First-principles data

r2SCAN gives WOS [P4/nmm] a C33 of 39.43 GPa, a C44 of 2.13 GPa and a Voigt-Reuss-Hill Poisson ratio ν_VRH of 0.345. PBEsol gives CdZn4La6Si [Cmmm] a formation enthalpy of -0.3 eV per atom. PET-OMat-S (machine-learned potential) predicts that Fe4Pd4Ni5 [I4/m] has a G_Hill of 61.70 GPa, a VRH-averaged elastic modulus E of 165.0 GPa, a C11 of 234.5 GPa, a C12 of 128.2 GPa, a C13 of 149.3 GPa and a C33 of 201.2 GPa. r2SCAN predicts that Rh2SrS6 [P-31m] has a formation enthalpy of -0.6 eV per atom. MACE-MPA-0+D3(BJ) (machine-learned potential) gives BiAsOS2 [P4/nmm] a formation enthalpy of -0.7 eV per atom. r2SCAN gives velikite (SnHgCu2S4) a V/N of 21 Å^3/atom. PET-OMAD-S (machine-learned potential) predicts that In5AuSc [P4/mmm] (under uniaxial strain of -2% in the [001] direction) has a V/N of 23 Å^3/atom. PBE0 gives InAg2ScS4 [P2/m] (at the lattice parameters of ScAg2BiS4) a strong-absorption edge at α = 10 × 10⁴ cm⁻¹ of 2.861 eV, a reflectivity R(λ = 589 nm) of 25.74 %, a real part of the complex refractive index at 589 nm of 3.053, a k (589 nm) of 0.139, a real part of the complex refractive index at 193 nm of 1.899 and a k (193 nm) of 2.177. Stillinger-Weber (force field) gives Hg8S6TeSe [Pm] a V/N of 26 Å^3/atom. GW (G₀W₀@PBE) predicts that B3 AlSb has a computed energy band gap of 1.7 eV. As measured, AlSb (F-43m) has a band gap of 1.6 eV (sphalerite, 298 K). HSE06 gives Ga4InP3Sb2 [Imm2] (uniaxial [001] strain of +1.6%, laterally clamped) a computed energy band gap of 0.7 eV. r2SCAN predicts that SnSe [Pm-3m] has a formation enthalpy of -0.1 eV per atom. In the lab, SnSe (Pnma) shows a formation enthalpy of -21.5 kcal/mol (298 K). PBEsol predicts that MnRh2Ga4 [P4/mmm] has an electronic DOS in a window of about ±0.4 eV centered on the Fermi energy of 0.503 states/eV per atom, a G_Hill of 54.17 GPa, a VRH-averaged elastic modulus E of 145.2 GPa, a C11 of 247.3 GPa, a C12 of 77.54 GPa and a C13 of 126.4 GPa. PBEsol gives Pt6Mn5Fe [C2/m] (remark: not the ground state) a formation enthalpy of -0.1 eV per atom. HSE06+D3 predicts that Sn3TiSSe7 [P3m1] (-0.75% equibiaxial strain in (0001)) has an a-axis lattice constant of 3.702 angstrom, a unit-cell edge length c of 25.22 angstrom, a ρ of 5.484 g cm⁻³, a mean distance to the closest neighbouring atom of 2.631 angstrom, a distance from selenium to the closest atom in its first coordination shell of 2.579 angstrom and a longest Se–neighbour distance in the first coordination sphere of 2.670 angstrom. r2SCAN gives RbCoBiCl6 [P312] (spins ferromagnetic) a net magnetic moment μ of 0.3 μB/atom.